Simulation summary

| Compound | Symmetry | System | Theory | Remark | Result |
|---|---|---|---|---|---|
| non-crystalline In–Ga–Zn oxide with [In]:[Ga]:[Zn] = 3:2:1 | - | O atom (bonded to 1 In and 2 Ga; 3.50 Å from the defect) at interstitial H (charge -1; as H on metal; nearest metals Zn at 1.8 Å, In at 1.9 Å, Ga at 2.9 Å, Zn at 3.1 Å and In at 3.1 Å) | LAK on r2SCAN geometries | such values missed their lab check; a learned potential made the glass; usually not the lowest form at this charge | nuclear quadrupole coupling constant C_Q of ¹⁷O -3.50 MHz |
| bixbyite In2O3 | Ia-3 | interstitial O next to interstitial O, charge +1, spin 1/2, about C1 symmetry, nucleus: In with 6 O at 2.11 to 2.24 Å, 4.63 Å from the atom with the most spin | DD-PBE0 on HSE06 geometries | - | e²Qq/h of ¹¹⁵In 143 MHz; integrated spin magnetization in the atom's Voronoi volume 0.000 electrons |
| single boron solute atom on a substitutional site 3.1 Å below the (100) surface of tungsten | - | boron relaxes away from the ideal site | RPBE on rescaled rev-vdW-DF2 geometries | the same calculation in rev-vdW-DF2 missed its lab check on pure metals | E$_{subst}$ for B replacing W, with μ(B) = E(BH$_3$, gas) − (3/2)E(H$_2$, gas) and μ(W) = E(solid W) per atom 1.47 eV; seg. energy (ref. like site at depth 4.6 Å, negative favors this site) -0.64 eV |
| gaseous ZrBr2 | - | name: zirconium dibromide | CCSD(T)//ωB97X-D3(BJ) | not checked against measurements | ionization energy (adiabatic) 7.18 eV; vertical electron affinity 1.53 eV |
| the reaction Ru(acac)3* → Ru(acac)2* + acac* on Ru(0001) precovered with 1.3 acac per nm² | - | 1.59 nm² cell, acac: acetylacetonate | rev-vdW-DF2 | this method missed its lab check on clean surfaces' barriers; the barrier may be too high, as the path starts above the reactants' lowest state; any barrier to entering the layer is left out; DFT didn't follow the whole path | transition-state energy referenced to the vapor-phase reactant -1.62 eV |
| an extra Mg atom in organosilicate glass (SiCOH) with one methyl group to three Si | - | Fermi level at mid-gap | PBEsol on r2SCAN geometries | not checked against measurements; the glass is a bond-switching model | most stable charge state 2 e |
| gas-phase dissociative ionization e⁻ + NiCl2(py) → NiCl2⁺ + pyridine + 2 e⁻ | - | py: pyridine | r2SCAN-D4//ωB97X-D3(BJ) | not checked against measurements; a ground state's spin is unsure | thermodynamic threshold energy at 0 K 12.72 eV |
| aqueous cleavage of the Si-C bond of Si(OH)3-CH2OH (a cluster model of a low-k film, as made or after a plasma) by water | - | associative pathway in pure water, 3 extra explicit H2O | DLPNO-CCSD(T)/CBS//B3LYP-D4 plus ωB97M-V/SMD solvation | this method missed its lab check | largest free energy barrier at 25 °C measured from the reactants or any preceding minimum 176.4 kJ mol⁻¹; log10 of the Eyring rate constant per bond (s⁻¹) in pure water at 25 °C -18.1 |
| non-crystalline In–Ga–Zn oxide with [In]:[Ga]:[Zn] = 2:2:1 | - | O atom (neighbours Zn at 1.89 Å (which has 4 O), In at 2.05 Å (6 O), In at 2.12 Å (6 O)), non-defective cell, melt-quench realization 3, spectrum broadened by 1 eV, photon energies calibrated using the experimental ZnO peak | r2SCAN with a full core hole | such values missed their lab check; a learned potential made the glass | O K-edge XANES onset energy at σ = 0.25 Mb 531.54 eV; O K-edge XAS intensity-weighted average energy (IWAE, 528–548 eV) 538.63 eV; O K-edge XAS peak position (1st of 3 peaks) 533.1 eV; hν at the 2nd of 3 O K-edge absorption maxima 539.4 eV; photon energy at the 3rd of 3 O K-edge absorption maxima 543.2 eV |
| CO⁺ + Mo(CO)₂(PF₃) + 2e⁻ fragmentation channel of gas-phase Mo(CO)₃(PF₃) under electron impact | - | - | r2SCAN-D4//ωB97X-D3(BJ) | not checked against measurements | thermodynamic threshold energy at 0 K 15.58 eV |
| a-HfO$_2$ slab with 6.7 surface OH per nm² | - | reaction O-H* + HfCp2Me2 → O-Hf(C5H5)2Me* + CH4 (HfCp2Me2 = bis(cyclopentadienyl)dimethylhafnium) at a full inhibitor layer of acetic acid (bound by AcOH + OH* → C2H3O2* + H2O; 6.7 per nm²), less one molecule per cell,, 1.19 nm² supercell, gas pressure 10 Pa | transition-state theory on HSE06-D3(BJ)//r2SCAN+rVV10 | not checked against measurements; a surface atom is drawn up, over an unknown barrier; an unconfirmed saddle; one patch of a glass that a learned potential made; with estimated vibrations | log10(r$_{net}$ / s⁻¹) per site at 150 °C, competing reactions neglected -12.0; log10(r$_{net}$ / s⁻¹) per site at 250 °C, competing reactions neglected -10.2; log10(r$_{net}$ / s⁻¹) per site at 350 °C, competing reactions neglected -8.9 |
| gas-phase reaction Zr(OMe)4(OH2) → Zr(OMe)4 + H2O | - | - | a collision-limit estimate on PBE0-D3(BJ) | not checked against measurements; at the collision or kT/h limit | log10 k$_∞$ (s⁻¹), upper bound, 300 °C 13.1; log10 k$_∞$ (s⁻¹), upper bound, 400 °C 13.1 |
| 5-atom W cluster on clean Si(100), p(2×2) asymmetric-dimer reconstruction | - | non-reacted adsorption configuration | r2SCAN+rVV10 | this method missed its lab check; an atom lies within the surface; a larger cell may hold a lower, longer shape; rests on an intact structure that is metastable against reacting with the surface; the flat form isn't level | energy of the heaped or upright form less the flat-lying form 0.42 eV |
| reaction Mo((CH3)3CN)2(NH3)* → Mo((CH3)3CN)(NH3)* + (CH3)3CN* on Mo/N-terminated β-Mo2N(001) | - | - | r2SCAN+rVV10//rev-vdW-DF2 | this method puts whole depositions too far uphill; the program warned about an electronic state | ΔE$_{rxn}$ (species adsorbed separately) 0.61 eV |
| α-cristobalite SiO2(101) with 2.4 OSiMe3 and 2.4 OH per nm² | - | etch step (*O)Si(CH3)3 + H2O(g) → (*O)Si(CH3)2(OH) + CH4(g) (H2O replacing CH3), 1.63 nm² cell | rev-vdW-DF2//r2SCAN+rVV10 | not checked against measurements | ΔE$_{ads}$ before reaction (negative if bound) -0.74 eV; reaction energy from the separated reactants to the separated products -1.58 eV; energy of the adsorbed products relative to the separated reactants, before desorption -1.45 eV |
| transition state of the second step of aqueous silicon–nitrogen bond cleavage by HF in the silicon nitride model compound Si(OH)$_3$–NHSiH$_3$ | - | 3 further explicit waters, etchant at 1 mol/L, associative path; at this point: Si-N breaks | B3LYP-D4/C-PCM | - | Si–N distance to the leaving group 2.403 Å; imaginary frequency magnitude 158 cm⁻¹ |
| AlN (wurtzite), Ca content 16.7% and Hf content 16.7% of cation sites | - | (0001) film, -3% biaxial strain, one Al$_{32}$Ca$_8$Hf$_8$N$_{48}$ SQS, single-domain | GGA-PBEsol | not checked against measurements | C11 273 GPa; C12 140 GPa; C13 122 GPa; C33 271 GPa; C44 57 GPa |
| amorphous In-Zn oxide (In:Zn = 1:1) | - | In atom (bonded to 6 O; 3.93 Å from the defect) at interstitial H (charge -1; as a hydroxyl; nearest metals Zn at 2.4 Å, Zn at 2.6 Å, Zn at 2.7 Å, Zn at 2.7 Å and Zn at 2.9 Å) | HSE06 on r2SCAN geometries | such values missed their lab check, which had only other elements; a learned potential made the glass; it may ionize in a larger cell; metals trap two of the electrons, and in HSE06 such forms are almost never as stable as charge +1; includes a lasting rearrangement of the glass | ¹¹⁵In quadrupole coupling C_Q (eQV_zz/h) 227 MHz |
| TiN(111), with a full layer of O in the places of the next N, and H on one O in three | - | reaction O-H* + HfCpCl3 → O-HfCl3* + CpH (HfCpCl3 = trichloro(cyclopentadienyl)hafnium), 0.93 nm² cell | optB88-vdW//r2SCAN+rVV10 | not checked against measurements | reaction energy from the separated reactants to the adsorbed products -1.68 eV; reaction energy from the separated reactants to the separated products -1.19 eV; desorption energy E$_{des}$ of the gas-phase product 0.50 eV |
| reaction MoH2Cp2(g) + 3 SiH2I2(g) → MoSi2(s) + SiI2(g) + 5 C2H2(g) + 4 H2(g) + 4 I(g) | - | - | rev-vdW-DF2 | this method missed its lab check, putting depositions too far uphill | electronic energy of reaction 17.34 eV; thermodynamic driving force as ΔG of reaction at 200 °C, each gas at 1 bar 10.38 eV; thermodynamic driving force as ΔG of reaction at 300 °C, each gas at 1 bar 9.06 eV; thermodynamic driving force as ΔG of reaction at 400 °C, each gas at 1 bar 7.72 eV |
| [1-10] symmetric tilt grain boundary Σ11(113) in fcc-Ir | - | - | GGA-PBEsol | the same calculation in r2SCAN missed its lab check | grain-boundary energy, γ$_{GB}$ 0.658 J/m^2 |
| bilayer of H-MoSTe (S-Mo-Te from the bottom) on MoSe2 in AbA AbA stacking | - | site letters run upward, cations lowercase and anions uppercase, layers constrained to equal in-plane lattice constants | r2SCAN+rVV10 | not checked against measurements | relative energy with respect to AbA BcB stacking 82.57 meV per unit cell; interlayer distance between facing atomic planes 3.757 Å; out-of-plane potential difference (top minus bottom, in vacuum) 1457.8 mV |
| Mo (110), bare | - | reaction Hhfac → C5HF6O2* + H* (by C-H scission; Hhfac = hexafluoroacetylacetone (enol)), in-plane cell area 1.12 nm² | RPBE//r2SCAN+rVV10 | r2SCAN+rVV10 missed its lab check on barriers | ΔE‡ (from the adsorbed state) 0.54 eV; ΔE$_{TS}$ (vs. separated reactants) -0.52 eV |
| gas-phase dissociation Ge(CH2Ph)Cl3⁻ → GeCl3 + CH2Ph⁻ | - | - | ωB97M-V//ωB97X-D3(BJ) | not checked against measurements | E$_{diss}$ at 0 K 3.40 eV |
| wurtzite GaN with Zn on 25% of the cation sites and Hf on 25% of the cation sites | - | stress-free, one quasi-random Ga24Zn12Hf12N48 cell | GGA-PBEsol | the same calculation in r2SCAN+rVV10 missed its lab check | in-plane optical dielectric constant (perpendicular to c) 6.73; out-of-plane optical dielectric constant (parallel to c) 6.96 |
| Pt (111), bare | - | inhibitor layer of 3-hexyne (bound by hexyne → C6H9* + ½ H2), in-plane cell area 1.67 nm² | r2SCAN+rVV10 | this method missed its lab check on layers' densities and losses | saturation coverage θ$_{sat}$ (filled until no sites remain or further molecules gain over 2.0 eV less than the first) 3.0 molecules per nm² |
| amorphous indium zinc oxide with an atomic In:Zn ratio of 2:1 | - | In atom (bonded to 7 O; to 6 O without the defect; 2.74 Å from the defect) at interstitial H (charge -1; as a hydroxyl; nearest metals In at 2.5 Å, Zn at 2.6 Å, In at 2.7 Å, In at 2.9 Å and In at 2.9 Å) | r2SCAN meta-GGA | such values missed their lab check, which had only other elements; a learned potential made the glass; it may ionize in a larger cell; metals trap two of the electrons, and in HSE06 such forms are almost never as stable as charge +1; includes a lasting rearrangement of the glass; the sign means little, as η is near 1 | ¹¹⁵In quadrupole coupling C_Q (eQV_zz/h) -116 MHz; quadrupole asymmetry parameter η 0.93 |
| amorphous InGaZnO$_4$ quenched at 270 K/ps | - | Ga atom (bonded to 4 O; 3.61 Å from the defect) at an O vacancy (charge +2; the missing O was bonded to 1 In, 1 Ga and 2 Zn; nearest metals Ga at 2.2 Å, In at 2.4 Å, Zn at 2.7 Å, Zn at 2.9 Å and Ga at 3.3 Å) | LAK on r2SCAN geometries | such values missed their lab check; a learned potential made the glass | ⁷¹Ga QCC (C_Q) 7.5 MHz |
| In on Mo's site in free-standing monolayer 2H-MoTe2 | - | - | rev-vdW-DF2 | such values missed their lab check | trap level E$_t$ − E$_v$ (+1/0) -0.06 eV; trap depth E$_c$ − E$_t$ (+1/0) 1.17 eV; ε(+1/0) vs. vacuum -5.14 eV |
| β-Si$_3$N$_4$ | - | antisite N on the Si sublattice, charge -2, spin 1/2, about C1 symmetry, nucleus: Si with 4 N at 1.71 to 1.74 Å, 2.52 Å from the atom with the most spin | PBEsol on HSE06 geometries | the isotropic part lacks core polarization | isotropic ²⁹Si hyperfine parameter A$_{iso}$ -49.7 MHz; axial spin-dipolar term b of the ²⁹Si A-tensor (A∥ = a$_{iso}$ + 2b) -3.32 MHz |
| H_i in a supercell of m-HfO$_2$(001) between TaN(001) electrode slabs | - | 1.8 Å from the outermost atomic plane of the electrode at interface 1, 7.5×10¹³ cm⁻² | HSE06 hybrid DFT | one site in one model | electron transfer to the electrode from the defect (QTAIM/Bader), number of electrons -0.16; Bader partial charge of H -0.62 e |
| single Ru adatom on Ta(110) with 0.25 ML Pt substituted into the top layer | - | - | RPBE | not checked against measurements; the added element's arrangement is assumed | E$_a$ for hopping along the fast-diffusion direction 0.996 eV; activation energy for adatom exchange with a surface atom 0.813 eV |